Zn$_{5}$S$_{3}$Te$_{2}$ in I-4m2, #119 was studied in Stillinger-Weber (force field), where its G$_{H}$ equals 26.62 GPa, its VRH Young's modulus equals 72.35 GPa, its second-order elastic constant C$_{11}$ equals 164.8 GPa, its second-order elastic constant C$_{12}$ equals 59.98 GPa, its second-order elastic constant C$_{13}$ equals 64.27 GPa and its second-order elastic constant C$_{33}$ equals 92.90 GPa. Within PET-OMAD-S (machine-learned potential), LaZn$_{4}$Ag$_{2}$ in I4/mmm, #139 is found to have a G$_{H}$ of 29.24 GPa, a VRH Young's modulus of 78.52 GPa, a second-order elastic constant C$_{11}$ of 141.2 GPa, a second-order elastic constant C$_{12}$ of 58.95 GPa, a second-order elastic constant C$_{13}$ of 44.87 GPa and a second-order elastic constant C$_{33}$ of 170.4 GPa. Within GGA-PBEsol, B2 ScIr in Pm-3m is found to have a G$_{H}$ of 55.58 GPa, a VRH Young's modulus of 151.5 GPa, a second-order elastic constant C$_{11}$ of 219.4 GPa, a second-order elastic constant C$_{12}$ of 166.4 GPa, a second-order elastic constant C$_{44}$ of 90.79 GPa and an isotropic Poisson ratio (VRH) of 0.363. Ga$_{2}$TeSe in R3m, #160 was studied in MACE-MPA-0+D3(BJ) (machine-learned potential), where its G$_{H}$ equals 18.42 GPa, its VRH Young's modulus equals 46.38 GPa, its second-order elastic constant C$_{11}$ equals 73.02 GPa, its second-order elastic constant C$_{12}$ equals 21.76 GPa, its second-order elastic constant C$_{13}$ equals 15.60 GPa and its second-order elastic constant C$_{33}$ equals 45.89 GPa. CdHg$_{4}$Se$_{5}$ in I-4, #82 was studied in GGA-PBEsol, where its G$_{H}$ equals 14.45 GPa, its VRH Young's modulus equals 39.64 GPa, its second-order elastic constant C$_{11}$ equals 67.04 GPa, its second-order elastic constant C$_{12}$ equals 41.28 GPa, its second-order elastic constant C$_{13}$ equals 46.45 GPa and its second-order elastic constant C$_{33}$ equals 61.75 GPa. Within Stillinger-Weber (force field), CdHg$_{2}$Se$_{3}$ in Cmc2$_{1}$, #36 is found to have a G$_{H}$ of 22.48 GPa, a VRH Young's modulus of 58.98 GPa, a Γ-point frequency of the computational cell's topmost phonon branch of 240.4 cm^-1, an isotropic Poisson ratio (VRH) of 0.312, a longitudinal sound velocity v$_{l}$ (polycrystalline) of 3.329 km s⁻¹ and an aggregate shear-wave velocity V$_{S}$ of 1.740 km s⁻¹. CsPN$_{2}$ in Fd-3m, #227 was studied in GGA-PBEsol, where its G$_{H}$ equals 127.6 GPa, its VRH Young's modulus equals 307.5 GPa, its second-order elastic constant C$_{11}$ equals 280.9 GPa, its second-order elastic constant C$_{12}$ equals 120.5 GPa and its second-order elastic constant C$_{44}$ equals 174.1 GPa. In$_{4}$NPSb$_{2}$ in I-4, #82 was studied in GGA-PBEsol, where its G$_{H}$ equals 26.11 GPa, its VRH Young's modulus equals 68.78 GPa, its second-order elastic constant C$_{11}$ equals 87.68 GPa, its second-order elastic constant C$_{12}$ equals 50.43 GPa, its second-order elastic constant C$_{13}$ equals 51.71 GPa and its second-order elastic constant C$_{33}$ equals 81.10 GPa.